Computed values

compound & case & theory & remark & result \\
\hline
H_i point defect near the interface of a-HfO$_{2}$ on a-SiO$_{2}$ & distance to interface 1 = 3.8 Å, in a-HfO$_{2}$, CN(O) = 1 at q = +1, CN(Hf) = 3 at q = -1, E$_{F}$ - E$_{VBM}$(a-HfO$_{2}$) = 0, μ referenced to H$_{2}$ molecules & HSE06 & one site in one model; not checked against measurements & formation energy (q = +1) -3.56 eV; formation energy (q = 0) 2.48 eV; formation energy (q = -1) 4.33 eV \\
amorphous In-Ga-Zn-O (In:Ga:Zn = 3:1:1) & O atom (bonded to 4 In at 2.13 to 2.30 Å), defect-free quenched configuration #4 & r2SCAN with semicore states & such values missed their lab check; a learned potential made the glass & C_Q(¹⁷O) 2.07 MHz \\